Calculated properties

[r2SCAN ΔSCF on r2SCAN+rVV10 geometries] fluorinated w-ZnO(10-10), 11.9 F nm⁻², Mo atom (bonded to 6 F, and to O of the surface) of intact adsorbed MoF6, coverage 0.75 per nm² (remark: not checked against measurements; the surface is metastable, as it has a lower form; partly dissociated, with a bond stretched by over 18%; at best metastable, as a reacted form is lower; a bond of the surface opens; less sure for a transition metal in a compound): initial-state Mo 3d5/2 chemical shift referenced to Mo bonded to 6 F atoms in the free MoF6 molecule = -0.62 eV